Computed values

Task: estimate the DFT (r2SCAN) result for cleavage on the (111) plane of BeSe (F-43m) (cut between atomic planes 2.24 Å apart, with Be outermost on one side and Se on the other) (remark: may depend on the slab's thickness).
Answer: largest atomic magnetic moment (rigidly separated, far apart) 0.12 μB

Task: estimate the RPBE on rescaled r2SCAN geometries result for a free-standing 0.63 nm diameter [110] nanowire of Ru2Al3 (I4/mmm) (10 atoms per repeat, as Al6Ru4).
Answer: largest atomic magnetic moment 0.38 μB, lowest atomic magnetic moment (negative if opposed to the largest) 0.00 μB and net sum of the atomic magnetic moments (per 10-atom cell) 1.52 μB

Task: estimate the DFT (PBEsol) result for a freestanding 2.98 nm (10-10) film of Co (cobalt) (P6_3/mmc, no. 194) (28 atomic layers thick, outermost Co layer on each side 0.71 Å from the subsurface layer before relaxation) (remark: a lower magnetic state may have been missed).
Answer: largest atomic magnetic moment 1.76 μB, lowest atomic magnetic moment (negative if opposed to the largest) 1.56 μB and net sum of the atomic magnetic moments (per 28-atom cell) 44.62 μB

Q: What does RPBE on rescaled r2SCAN geometries give for a free-standing 1.07 nm diameter [110] nanowire of ZrN (Fm-3m) (24 atoms per repeat, as Zr12N12)?
A: The largest atomic magnetic moment is 0.38 μB, the lowest atomic magnetic moment (negative if opposed to the largest) is -0.38 μB and the net sum of the atomic magnetic moments (per 24-atom cell) is 0.00 μB.